Simulation summary

Compound & Symmetry & Case & Theory & Remark & Result \\
\hline
trigonal W$_{3}$TaS$_{7}$Se & P3m1 & - & GFN1-xTB (tight binding) & - & density of states within about 0.4 eV of the Fermi level 0.243 states/eV per atom \\
orthorhombic CSi$_{7}$ & Amm2 & - & GFN1-xTB (tight binding) & - & density of states within about 0.4 eV of the Fermi level 0.172 states/eV per atom \\
rhombohedral PtPdTe$_{2}$ & R3m & As-on-Te substitution (As$_{Te}$) (next to 3 Pt), 12.5% As & LDA & - & density of states within about 0.4 eV of the Fermi level 0.502 states/eV per atom \\
tetragonal W$_{3}$Nb$_{2}$ & I4/mmm & - & rev-vdW-DF2 & - & density of states within about 0.4 eV of the Fermi level 0.554 states/eV per atom \\
SiC & Pmm2 & H substituting for C (next to 4 C), under +2.4% of biaxial strain in the (010) plane, 1 in 16 & TPSS & - & density of states within about 0.4 eV of the Fermi level 0.211 states/eV per atom \\
SrCu4As2 & R-3m & S substituting for As, 25% S & r²SCAN & - & density of states within about 0.4 eV of the Fermi level 0.206 states/eV per atom \\
tetragonal Al$_{5}$Ta$_{3}$ & P4/mmm & neutral Ta vacancy (V$_{Ta}$) (site 1 of 3), 32-atom cell & r²SCAN & - & density of states within about 0.4 eV of the Fermi level 0.472 states/eV per atom \\
tetragonal LiSb & P4/mmm & - & rev-vdW-DF2 & doubtful & density of states within about 0.4 eV of the Fermi level 0.363 states/eV per atom \\
monoclinic Sn$_{3}$Cu$_{2}$Au & Cm & Pb-on-Sn substitution (Pb$_{Sn}$) (site 6 of 6), 8.33% Pb & PBEsol & - & density of states within about 0.4 eV of the Fermi level 0.361 states/eV per atom \\
MoB2 & P63/mmc & - & PBE & - & density of states within about 0.4 eV of the Fermi level 0.293 states/eV per atom \\
ZrTiSi2 & Pmc21 & As substituting for Si (next to 2 Si, 3 Ti and 4 Zr), 1 in 16 & PBE & - & density of states within about 0.4 eV of the Fermi level 0.369 states/eV per atom \\
rhombohedral Ti$_{2}$ZrHf$_{2}$N$_{5}$ & R-3m & C-on-N substitution (C$_{N}$) (next to 6 Hf), 5% C & PBEsol & - & density of states within about 0.4 eV of the Fermi level 0.347 states/eV per atom \\
tetragonal PtCo$_{3}$Ni$_{4}$ & P4/mmm & - & SCAN & - & density of states within about 0.4 eV of the Fermi level 0.939 states/eV per atom; spin polarisation near the Fermi level -64.46 %; largest spin moment on one atom 1.959 μB \\
GeSiCSn & P63mc & neutral C vacancy, 32-atom cell & r²SCAN & - & density of states within about 0.4 eV of the Fermi level 0.126 states/eV per atom \\
rhombohedral Ti$_{8}$C$_{5}$ & R-3m & B-on-C substitution (B$_{C}$) (site 2 of 3), 1 in 10 & PBEsol & - & density of states within about 0.4 eV of the Fermi level 0.531 states/eV per atom \\
trigonal MoTaS$_{3}$Se & P3m1 & - & rev-vdW-DF2 & - & density of states within about 0.4 eV of the Fermi level 0.358 states/eV per atom \\
cubic Pb$_{2}$K & Fd-3m & - & PBEsol+D3(BJ) & - & density of states within about 0.4 eV of the Fermi level 0.354 states/eV per atom \\
SnPt2Se6 & P-3m1 & neutral Sn vacancy, 36-atom cell & PBE & - & density of states within about 0.4 eV of the Fermi level 0.349 states/eV per atom \\
tetragonal Ag$_{2}$Sc & I4/mmm & - & PBE & - & density of states within about 0.4 eV of the Fermi level 0.437 states/eV per atom \\
hcp Re & P63/mmc & - & SCAN & - & density of states within about 0.4 eV of the Fermi level 0.772 states/eV per atom \\
rhombohedral AlInPSb & R3m & Ge-on-Sb substitution (Ge$_{Sb}$), 25% Ge & PBE & - & density of states within about 0.4 eV of the Fermi level 0.149 states/eV per atom \\
monoclinic Ta$_{2}$PdS$_{3}$Se$_{3}$ & Cm & neutral Ta vacancy (V$_{Ta}$) (next to 4 S and 3 Se), 27-atom cell & r2SCAN+D3(BJ) & - & density of states within about 0.4 eV of the Fermi level 0.190 states/eV per atom \\
rhombohedral Ni$_{4}$GeSi$_{3}$ & R3 & Al-on-Ge substitution (Al$_{Ge}$), 1 in 4 & r²SCAN & - & density of states within about 0.4 eV of the Fermi level 0.336 states/eV per atom \\
hexagonal Cu$_{5}$W & P6$_{3}$22 & Nb-on-W substitution (Nb$_{W}$), 25% Nb & revPBE & - & density of states within about 0.4 eV of the Fermi level 0.626 states/eV per atom \\